DFT results

According to DFT-r2SCAN, CuRu3Al2 (P-3m1, #164) has a density of states within about 0.2 eV of the Fermi energy of 1.069 states/eV per atom. At the rev-vdW-DF2 level, hexagonal Co2Ge (P63/mmc) shows a density of states within about 0.2 eV of the Fermi energy of 1.078 states/eV per atom. According to DFT-PBE, MoSiC2 (P3m1) has a density of states within about 0.2 eV of the Fermi energy of 0.437 states/eV per atom. According to DFT-PBE, La2FeAlO6 (P4/mmm, #123) has a density of states within about 0.2 eV of the Fermi energy of 0.269 states/eV per atom, a spin polarization near the Fermi level of -56.45 % and a max. atomic spin moment m_s of 2.116 Bohr magnetons. At the optB88-vdW level, NbCd (Pmma, #51) (+1% biaxial strain in the (001) plane) shows a density of states within about 0.2 eV of the Fermi energy of 0.850 states/eV per atom and an average Fermi velocity of 3.573 10⁵ m/s. According to DFT-r2SCAN, Ag3CuPd2Sn2 (Pm, #6) has a density of states within about 0.2 eV of the Fermi energy of 0.342 states/eV per atom. At the DFT-PBE level, ZrTiGe2 (R-3m) (-0.8% uniaxial strain along [0001]) shows a density of states within about 0.2 eV of the Fermi energy of 0.264 states/eV per atom, a strain-induced change in total energy of 0.157 meV/atom and an applied uniaxial stress (σ > 0 for tension) of -0.254 GPa. At the AM05 level, Ti4Co5Ni (P4/mmm, #123) shows a density of states within about 0.2 eV of the Fermi energy of 1.169 states/eV per atom, a spin polarization near the Fermi level of -14.02 % and a max. atomic spin moment m_s of 0.342 Bohr magnetons.